Calculated properties

LAK on r2SCAN geometries predicts that an O atom (neighbours Zn at 1.98 Å (which has 4 O), In at 2.11 Å (5 O), In at 2.18 Å (6 O), Zn at 2.29 Å (5 O); 2.94 Å from the defect) at an O vacancy (charge +1; the missing O was bonded to 3 In; nearest metals In at 2.0 Å, In at 2.1 Å, In at 2.3 Å, In at 3.3 Å and Ga at 3.6 Å) in amorphous In-Ga-Zn oxide (In:Ga:Zn = 3:1:1) (remark: a learned potential made the glass; it may ionize in a larger cell; this form is never the stable one in HSE06) has a s-like net spin within the atom's PAW radius of 0.007 electrons and a p-electron spin moment of the atom within its PAW sphere of 0.044 electrons.